Calculations on the reaction O-H* + HfCp2Me2 → O-Hf(C5H5)2Me* + CH4 (HfCp2Me2 = bis(cyclopentadienyl)dimethylhafnium) at a full inhibitor layer of butanethiol (bound by BuSH + OH* → C4H9S* + H2O; 3.3 per nm²), less one molecule per cell, on amorphous HfO2 with 6.7 OH per nm² (1.19 nm² cell, gas at 10 Pa) with transition-state theory on optB88-vdW//r²SCAN+rVV10 (remark: not checked against measurements; from a constrained structure, not a true saddle; one patch of a glass that a learned potential made; the top may be a constrained point on the way into the layer; with estimated vibrations) yield a log10(r_net / s⁻¹) per site at 350 °C, competing reactions neglected of 1.7.